Simulation summary

* InSbSe2Te in R3m: MACE-MPA-0+D3(BJ) (machine-learned potential) atomic volume 27.5 Å³/atom
* W3Re in #10, biaxial ε∥ = +2%, (001) plane: PBE atomic volume 16.2 Å³/atom
* MgGeN2 in P3m1: r2SCAN+D3(BJ) atomic volume 11.9 Å³/atom
* NiCu9Al2 in #164, under 2.5 GPa pressure: CHGNet 0.3.0 (machine-learned potential) atomic volume 11.9 Å³/atom